Compound  Symmetry  Theory  Spin moment of O [μB]
tetragonal KO2  I4/mmm  rev-vdW-DF2  0.33
tetragonal CsO2  I4/mmm, No. 139  LDA  0.31